Calculated properties

Formula  Symmetry  System  Method  Remark  Result
θ-CuAl2  I4/mcm  -  RPBE  not checked against measurements  λ_ep 0.421; λ_tr (∥ a) 0.380; λ_tr,c 0.417; logarithmically averaged phonon energy ħω_log 19.9 meV
tetragonal (P42/nmc) HfO2 with La on 6.25% of the cation sites and compensating vacancies on 1.56% of the O sites  -  clamped to the polar phase's (111) plane at -2% biaxial strain, in its own lowest orientation, one quasi-random Hf30La2O63 cell  DFT-LDA  the same calculation in r2SCAN+rVV10 missed its lab check; the tetragonal cell is distorted, and is tetragonal only on average  tr(ε^S)/3 (static, relative) 32.2; out-of-plane static permittivity at fixed strain, fourfold axis about 55° from the film normal 41.8; smallest principal component of the clamped static dielectric tensor 24.1; ε_2^S (static, ε_1^S ≤ ε_2^S ≤ ε_3^S, principal values) 25.2; largest principal static dielectric constant at fixed strain 47.3
monoclinic HfO2  P21/c  interstitial O next to interstitial O, charge +1, spin 1/2, about C1 symmetry, nucleus: Hf with 8 O at 2.04 to 2.82 Å, 2.82 Å from the atom with the most spin  DD-PBE0 on HSE06 geometries  -  Voronoi atomic spin population ρ -0.001 electrons
SiH2(NEt2)2 adsorbed on bare Mo(110)  -  coverage 0.65 per nm², intact  r²SCAN+rVV10  this method missed its lab check; at best metastable, as a reacted form is lower in r2SCAN+rVV10  adsorption energy (negative if bound) -3.75 eV
reaction Mo((CH3)3CN)2(NH)* → Mo((CH3)3CN)2* + NH* on Mo/N-terminated β-Mo2N(001)  -  -  harmonic transition-state theory on RPBE//rev-vdW-DF2  the program warned about an electronic state  300 °C reverse rate constant per site at unit coverages, log10(k/s⁻¹) 0.2
O-atom loss on electron ionization of gaseous ReOF3 (products: ReF3⁺ + O + 2 e⁻)  -  -  PBE0-D3(BJ)//ωB97X-D3(BJ)  not checked against measurements  thermodynamic energy threshold E_thr at 0 K 14.96 eV
a-InGaZnO4 (cooling rate 270 K/ps)  -  Zn atom (bonded to 4 O at 1.90 to 2.11 Å) (the lower in coupling of 2 such), defect-free, quenched sample 2  LAK on r²SCAN geometries  such values missed their lab check; a learned potential made the glass  ⁶⁷Zn C_Q -25.3 MHz
gas-phase dissociation Zn(vinyl)2 → Zn(vinyl) + C2H3  -  -  ωB97M-V//ωB97X-D3(BJ)  not checked against measurements  bond dissociation energy at 0 K 3.53 eV
first transition state in the aqueous oxidation of the Si-Si bond of SiH2(OH)-Si(OH)3 (a cluster model of silicon) by H2O2  -  3 further explicit waters, etchant at 1 mol/L, multistep oxidation; at this point: Si-O forms and 2 H transfers  B3LYP-D4/C-PCM  -  Si–Si distance to the leaving group 2.358 Å; imaginary frequency (absolute value) 518 cm^-1; forming Si–O bond distance 1.987 Å; entering group–reaction centre–leaving group angle 92 degrees
amorphous SiO2 film surface with an areal OH density of 4.1/nm²  -  reaction O-H* + AlMe2(OiPr) → O-AlMe(OiPr)* + CH4 (AlMe2(OiPr) = isopropoxodimethylaluminium), 1.45 nm² cell  optB88-vdW//r²SCAN+rVV10  not checked against measurements; one patch of a glass that a learned potential made; the gaseous product is hardly bound there; the slab has a lower form  reaction energy to the adsorbed products, relative to the separated reactants -2.40 eV
a-InGaZnO (In:Ga:Zn = 3:1:1)  -  O atom (bonded to 1 In and 2 Ga; 3.27 Å from the defect) at an O vacancy holding one H (charge -1; as H on metal; the missing O was bonded to 3 In and 1 Ga; nearest metals Ga at 1.4 Å, In at 2.0 Å, In at 2.5 Å, In at 3.6 Å and Ga at 3.9 Å)  LAK on r²SCAN geometries  such values missed their lab check; a learned potential made the glass; metals trap two of the electrons, and in HSE06 such forms are almost never as stable as charge +1  ¹⁷O C_Q 5.71 MHz
aqueous species MoO2F(OH)3³⁻  -  distorted octahedral, doublet  B3LYP-D4/C-PCM with no outer waters  -  largest harmonic vibrational wave number ν̃ 3798 cm^-1
the reaction Si2H6* → SiH3SiH2* + H* on Si-terminated tetragonal MoSi2(112) precovered with 7.3 O per nm²  -  1.24 nm² cell  harmonic transition-state theory on rev-vdW-DF2  this method missed its lab check on clean surfaces' barriers; the surface itself rearranges; the layer rearranges into a lower form than its reference; the layer has a lower arrangement that the search missed; counts from the reactant's rearranged layer; may include a further rebuilding of the surface; a lower path may have been missed  log10 k_f(200 °C) in s⁻¹ 8.5; log10 k_f(300 °C) in s⁻¹ 9.2; log10 k_f(400 °C) in s⁻¹ 9.7; 300 °C reverse rate constant per site at unit coverages, log10(k/s⁻¹) 2.6
β-Si3N4  P63/m, hexagonal  C interstitial (C(i)), charge +4, atom: N with 1 C at 1.38 Å and 3 Si at 1.91 to 1.95 Å, 1.4 Å from the defect  r2SCAN meta-GGA  -  ground-state q_Bader(N) -1.87 e; shift in the QTAIM atomic charge of N from its value in the defect-free crystal 0.44 e
Si0.5Ge0.5(100)-(2×1), with one H on each dimer atom versus amorphous SiO2 with 4.1 OH per nm²  -  initial uptake of AsH3 with no inhibitor, precursor at 10 Pa  transition-state theory on r²SCAN+rVV10 (no better than guessing on published processes)  this method missed its lab check on sticking probabilities; first steps on ideal surfaces, not a film's selectivity; one patch of a glass that a learned potential made; the limits are for a further step that takes 1 s or no time; the slab has a lower form; this approach missed its lab check on selectivity  lower bound on log₁₀ of the uptake rate on H-passivated SiGe relative to that on SiO2 (T = 400 °C) 1.6; lower bound on log₁₀ of the uptake rate on H-passivated SiGe relative to that on SiO2 (T = 500 °C) 1.4; lower bound on log₁₀ of the uptake rate on H-passivated SiGe relative to that on SiO2 (T = 600 °C) 1.3; high end of the range of log10 uptake rate ratios for H-capped SiGe over SiO2 at 400 °C 5.5; high end of the range of log10 uptake rate ratios for H-capped SiGe over SiO2 at 500 °C 4.9; high end of the range of log10 uptake rate ratios for H-capped SiGe over SiO2 at 600 °C 4.3
Zn lattice-matched in-plane to an Ir(110) substrate  -  -  r²SCAN+rVV10  this method missed its lab check on wetting  layer 1 addition energy per atom, relative to the equilibrium bulk metal (negative: wets) -1.57 eV; incremental formation energy per atom of layer 2 vs. unstrained bulk metal 0.08 eV; incremental formation energy per atom of layer 3 vs. unstrained bulk metal -0.16 eV; γ(1 ML/substrate) − γ(bare substrate), with μ_metal = E_bulk -2.41 J m⁻²; energy released per atom on forming the first monolayer from free gas-phase atoms (positive if exothermic) 3.25 eV; ΔE_bury per atom (first ML beneath one substrate layer) 1.19 eV